At the Boltzmann equation in r²SCAN+U+rVV10, with V's mass set to 20 level, trigonal MnV3Cl8 (P-3m1) (temperature: 300, mass of: V, mass: 20.0) (remark: without scattering by spins) shows a Tr(κ_ph)/3 at T = 300 K from the phonon Boltzmann equation at the r2SCAN+U level, with one atomic species assigned a different mass of 10.58 W/(m K), a lattice thermal conductivity along the most conductive direction at 300 K from the Boltzmann transport equation (r2SCAN+U, atomic mass of one element changed) of 15.57 W/(m K), a κ_lat along the lowest-conductivity axis (T = 300 K, BTE, r²SCAN+U, mass of one atomic species changed) of 0.62 W/(m K), a r²SCAN+U Boltzmann-transport phonon thermal conductivity anisotropy factor (maximum/minimum) at 300 K with one element's atomic mass altered of 25.29, an isotopically pure κ_lat at 300 K (orientational average, phonon BTE, r²SCAN+U, mass substitution on one element) of 11.02 W/(m K) and a κ_L along a at 300 K (r2SCAN+U BTE, one element's mass changed) of 15.57 W/(m K).
According to DFT-r2SCAN, triclinic TiSnF6(101) surface (P1) has a surface energy γ of 0.2 J/m2.
At the DFT-HSE06 level, monoclinic MgMn4Be10As10 (C2/m) (temperature: 300) shows a Γ_4ph/Γ_total of heat-carrying modes (300 K, BTE, HSE06) of 13.5 % and a κ-weighted median phonon MFP (HSE06, BTE, 300 K) of 18.0 nm.
According to r²SCAN+rVV10, orthorhombic SiS2 (Ibam) has a r2SCAN phonon thermal conductivity in the a direction at 300 K from Boltzmann transport theory of 1.07 W/(m K), a κ_L along b at 300 K (r2SCAN, phonon BTE) of 1.21 W/(m K), a κ_L along c at 300 K (r2SCAN-BTE) of 35.25 W/(m K), a cutoff MFP giving half of the total lattice thermal conductivity at 300 K by the BTE with the r2SCAN meta-GGA of 29.3 nm, an average LTC at 300 K excluding isotope scattering, from r2SCAN Boltzmann transport calculations of 12.73 W/(m K) and a four-phonon scattering fraction for heat-carrying modes at 300 K from the Boltzmann transport equation with r2SCAN of 20.0 %.
At the r²SCAN+rVV10 level, monoclinic MgCdP4 (Pc) shows a computed bandgap energy of 1.6 eV.
According to DFT-r2SCAN, monoclinic ThZr2GeO8 (C2) has a bulk modulus B of 171 GPa.
At the TASK level, cubic Y3AsN4 (I-43m) shows a computed TASK lowest direct band gap minus fundamental band gap of 0.34 eV.
At the DFT-r2SCAN level, trigonal PbNd3Sn3TaO14 (P3121) shows a shear modulus G of 89 GPa and a Young's modulus (Y) of 229 GPa.